compound, space group, system, theory, result
tetragonal YSi2, -, "biaxial ε_∥ = +1%, (001) plane", r2SCAN meta-GGA, DOS near E_F (about ±0.2 eV) 0.429 states/eV per atom; energy relative to the unstrained structure 1.056 meV/atom; average in-plane stress (tensile positive) 0.710 GPa
PdNiAuSn, I-4m2, -, HSE06 hybrid DFT, DOS near E_F (about ±0.2 eV) 0.360 states/eV per atom; mean magnitude of the group velocity on the Fermi surface 9.791 10⁵ m/s